First-principles data

HSE06 run on I-42d CuAlSe2(110) on I-42d MgGeP2(110) (remark: not checked against measurements) finished: barrier height for holes going from CuAlSe₂ to MgGeP₂ = 0.13 eV, barrier height for electrons going from MgGeP₂ to CuAlSe₂ = 0.36 eV
r2SCAN+rVV10 with HSE06 band edges run on tetragonal InGaAs₂(100) [zincblende (110)] with an orthorhombic Ba₂ZnAs₂(110) overlayer finished: barrier height for holes going from Ba₂ZnAs₂ to InGaAs₂ = 0.49 eV, barrier height for electrons going from InGaAs₂ to Ba₂ZnAs₂ = 1.05 eV
r2SCAN+rVV10 with HSE06 band edges run on monoclinic ZnV₂O₆(001) with an α-CaF₂(111) overlayer finished: barrier height for holes going from CaF₂ to ZnV₂O₆ = -2.73 eV, barrier height for electrons going from ZnV₂O₆ to CaF₂ = 3.18 eV
r2SCAN+rVV10 with HSE06 band edges run on P-43m Cu3VS4(110) on Cmc21 Si2N2O(110) finished: barrier height for holes going from Cu₃VS₄ to Si₂N₂O = 1.23 eV, barrier height for electrons going from Si₂N₂O to Cu₃VS₄ = -3.42 eV